DFT results

Formula, Space group, Case, Method, Remark, Result
bcc Fe, Im-3m, "+2.4% uniaxial strain along [001], other dimensions held", GGA-PBEsol, doubtful, "ΔE vs. the undeformed cell 6.275 meV per atom; uniaxial stress (+ tensile, − compressive) 7.455 GPa"
orthorhombic GaO4Ta, Pmc21, -, GGA-PBE, -, reciprocal of the direction-averaged inverse hole effective mass 2.471 mₑ